Ag₄Zn₂SnSiO₈ in #1, -0.8% biaxial strain in the (100) plane by MACE-MPA-0 (machine-learned potential) => atomic volume 14 Å³ per atom